crystal, system, functional, result
gaseous Hf(MeCp)2Me, name: methylbis(methylcyclopentadienyl)hafnium, ωB97X-D3(BJ), shortest centre–ligand Hf–C bond distance 2.272 angstrom; maximum centre-to-ligand Hf–C distance 2.519 angstrom; C-Hf-MeCp angle 110 degrees; MeCp-Hf-MeCp angle 139 degrees
gaseous HfCp(OH)2, name: (cyclopentadienyl)dihydroxohafnium, ωB97X-D3(BJ), shortest centre–ligand Hf–C bond distance 2.471 angstrom; maximum centre-to-ligand Hf–C distance 2.528 angstrom; center-to-ligand Hf-O separation 1.934 angstrom; Cp-Hf-O angle (min.) 122 °; maximum Cp–Hf–O angle 124 °; angle between two Hf–O bonds 114 °
gaseous HfCp(NH2)3, name: triamido(cyclopentadienyl)hafnium, ωB97X-D3(BJ), shortest centre–ligand Hf–C bond distance 2.492 angstrom; maximum centre-to-ligand Hf–C distance 2.560 angstrom; center-to-ligand Hf-N separation 2.055 angstrom; Cp-Hf-N angle (min.) 110 °; maximum Cp–Hf–N angle 126 °; smallest angle between two Hf–N bonds at the same Hf atom 99 °
gaseous HfCp(OMe)3, -, PBE0-D3(BJ), "min. d(Hf-C) (central atom–ligand) 2.511 angstrom; d_max(Hf-C), center to ligand 2.522 angstrom; interatomic distance between the central hafnium atom and the oxygen atom of the ligand 1.926 angstrom; q(Hf) of the central atom, IAO 1.50 e; QTAIM charge on the central Hf 2.56 e"